- tantalum (Ta) in Im-3m, No. 229, Cr at a substitutional site (CrTa): GGA-PBEsol (remark: it's magnetic in only some functionals) μ_Cr of the defect atom (local, > 0 if aligned with the cell moment) 0.00 Bohr magnetons
- amorphous indium gallium zinc oxide with an atomic ratio of In:Ga:Zn = 1:3:2, Ga atom (bonded to 4 O at 1.83 to 1.87 Å), defect-free, quenched sample 7: r²SCAN with semicore states (remark: such values missed their lab check; a learned potential made the glass) ⁷¹Ga quadrupolar coupling constant C_Q -9.5 MHz
- Ir(111), with a quarter layer of O in fcc hollows (2×2), surface Ir atom (bonded to 9 Ir, and to O of the adsorbate; 1.2 Å below the adsorbate-free surface's top heavy atom; Ir-Ir 2.66 to 2.77 Å, Ir-adsorbate O 1.98 Å) beside reacted acetic acid (split into C2H3O (on Ir and O) and OH (on Ir)), coverage 0.98 per nm²: RPBE ΔSCF on r²SCAN+rVV10 geometries (remark: other products may be lower) Ir 4f7/2 binding energy (referenced to the Fermi level, calibrated to one measured line) 60.95 eV, ΔBE(Ir 4f7/2) vs. the substrate peak 0.14 eV
- Pr-substituted polar orthorhombic HfO2 with Pr on 6.25% of cation sites and 1.56% of the O sites vacant to compensate it, stress-free, one quasi-random Hf30Pr2O63 cell: HSE (remark: not checked against measurements) Hill-averaged bulk modulus 202 GPa, shear modulus G (VRH) 105 GPa
- single hydrogen atom at an oxygen vacancy site in a-In2O3, 7 sampled sites that can trap electrons, Fermi level at the conduction band minimum: HSE06 (relaxed in HSE06) (remark: a learned potential made the glass; not checked against measurements) fraction of sites for which q = +1 is the stable charge state 100 %
- the gas-phase dissociation MoH5 → MoH4 + H: PBE0-D3(BJ)//ωB97X-D3(BJ) (remark: not checked against measurements) bond dissociation energy at 0 K 2.03 eV
- gas-phase reaction SnMe3(nBu) → SnHMe3 + C4H8, C4H8: 1-butene: PBE0-D3(BJ) (remark: not checked against measurements) ΔH‡_298K for a single step 304.6 kJ mol⁻¹, Δ‡S (one step, 298 K, 1 bar) -4 J/(mol K)
- gas-phase dissociative electron attachment e⁻ + AlMe(OH)2 → Al(OH)2 + CH3⁻: r²SCAN-D4//ωB97X-D3(BJ) (remark: not checked against measurements) 0 K thermochemical threshold energy 3.42 eV
- organosilicate glass (SiCOH) with 25% of its bridges as Si-CH2-Si (Si32C16O48H32 model), reaction Si-C + HCl → Si-Cl + H-C of one molecule with one Si-C bond, at one 1.86 Å bond picked as typical, with the attacked Si bonded to 2 O and 2 C, and the leaving C to 2 H and 2 Si at angles of 107°, 110° and 115° to the bond, at the transition state: r²SCAN+rVV10 (remark: the glass is a bond-switching model) Si–C distance for the scissile bond (attacked to departing atom) 2.42 Å, interatomic distance from the attacked Si center to the Cl of the reacting molecule 2.83 Å, internuclear distance r from the transferred H to the Cl of the attacking molecule 1.98 Å, interatomic distance between the departing C and the migrating H 1.15 Å
- dissociation of adsorbed Al(CH3)2ClF into adsorbed Al(CH3)2F and an adsorbed Cl atom on Al-terminated γ-TiAl(110): rev-vdW-DF2 Al-Cl bond length in the transition state (breaking bond) 2.64 Å, modulus of the imaginary harmonic frequency of the transition structure on a rigid slab 59 cm-1, net Bader charge of the adsorbate at the transition state -1.09 e, ΔE_ZPE‡ for the forward reaction -0.01 eV
- ordered Hf0.5Zr0.5O2 in Pc, No. 7, F-H pair (F_O–H_i), polar orthorhombic phase, Hf and Zr in alternate (001) planes, charge +1, spin 1/2, on the O site with 1 Hf and 2 Zr at a mean 2.11 Å, about C1 symmetry, nucleus: Hf with 7 O at 2.04 to 2.27 Å, 3.22 Å from the atom with the most spin: HSE (remark: hardly checked against measurements for such a metal; this charge is never the stable one; the isotropic part lacks core polarization) A_iso(¹⁷⁷Hf) -7.93 MHz, dipolar ¹⁷⁷Hf hyperfine coupling constant T (A∥ = a_iso + 2T) 3.21 MHz
- O-deficient site (V_O) with added H close to the a-HfO2/a-InGa3Zn2O8 interface, 0.2 Å into the amorphous HfO2 from interface 1: HSE (remark: one site in one model) M_tot (spin) for charge state +1 0.00 Bohr magnetons, H–Hf bond length, the shortest bond of the H atom, in charge state +1 2.108 Å, IAO charge on the hydrogen atom (q = +1) -0.29 e